Computed values

tetragonal (P42/nmc) HfO2 with Y on 6.25% of the cation sites, Ce on 3.12% of the cation sites and compensating vacancies on 1.56% of the O sites, stress-free, one quasi-random Hf29Y2CeO63 cell | r2SCAN+rVV10 | shortest lattice parameter of the pseudocubic cell 5.087 Å | second-longest pseudocubic lattice parameter 5.096 Å | long-axis lattice parameter of the pseudocubic cell 5.163 Å
reaction WF6(g) + 3/2 SiH3CH3(g) → W(s) + 3/2 SiF4(g) + 9/4 H2(g) + 3/2 CH3(g) | ωB97M(2) with measured sublimation enthalpies (remark: the same calculation in ωB97M-V missed its lab check) | ΔrH(298 K) -2.57 eV